At the r2SCAN ΔSCF on r2SCAN+rVV10 geometries level, a surface Ta atom (bonded to 3 N, and to 2 O of the adsorbate; level with the adsorbate-free surface's top heavy atom; one of 3 alike) beside reacted RuO4 (split into Ru (on Ta) and 4 × O (on Ta)) on bare θ-TaN(0001), ending in Ta (coverage 1.12 × 10¹⁴ cm⁻²) (remark: its lab check passed, but had no case like this; the surface is metastable, as it has a lower form; other products may be lower) shows a Ta 4f7/2 core-level shift with respect to the substrate line of -0.22 eV, a Ta 4f7/2 CLS in the initial-state approximation, relative to the substrate peak of 0.08 eV and a final-state relaxation term in BE(Ta 4f7/2) − BE(substrate Ta 4f7/2) of -0.30 eV.